First-principles data

PET-OMat-S (machine-learned potential) gives rhombohedral Mg2LaPd9 [R-3m] a shear modulus (Hill average) of 28.91 GPa, a Young's modulus (Hill average) of 80.20 GPa, an elastic constant C11 of 174.7 GPa, an elastic constant C12 of 99.84 GPa, an elastic constant C13 of 78.86 GPa and an elastic constant C33 of 199.0 GPa.

MACE-MPA-0 (machine-learned potential) gives trigonal Sc2InN3 [P-3m1] a shear modulus (Hill average) of 107.8 GPa, a Young's modulus (Hill average) of 268.4 GPa, an elastic constant C11 of 375.2 GPa, an elastic constant C12 of 116.7 GPa, an elastic constant C13 of 82.89 GPa and an elastic constant C33 of 282.3 GPa.